When a neutral Pd vacancy (site 2 of 5) in HfPd14Al [P4/mmm] (32-atom cell) is calculated with DFT (r2SCAN), the average outward breathing displacement of the defect's nearest neighbours is -0.023 Å and the largest atomic shift in the host crystal is 0.035 Å. When the neutral point defect Co$_{\mathrm{Cr}}$ in CrFeCo$_2$ [P4/mmm] (32-atom cell) is calculated with DFT (r2SCAN) (remark: doubtful: the run may have ended in a false, metastable or unconverged electronic or spin state), the average outward breathing displacement of the defect's nearest neighbours is -0.011 Å and the largest atomic shift in the host crystal is 0.017 Å. When the neutral point defect V$_{\mathrm{Si}}$ (site 7 of 9) in ordered Sn$_{0.375}$Ge$_{0.0625}$Si$_{0.5625}$ [Cm] (48-atom cell) is calculated with DFT-PBEsol (remark: doubtful: a label or description may not fit the structure that was computed), the average outward breathing displacement of the defect's nearest neighbours is -0.465 Å. We ran DFT-PBEsol on the neutral point defect Ni$_{\mathrm{Ta}}$ in TaNi$_5$ [F-43m] (24-atom cell) and found that its average outward breathing displacement of the defect's nearest neighbours is 0.004 Å and its largest atomic shift in the host crystal is 0.035 Å.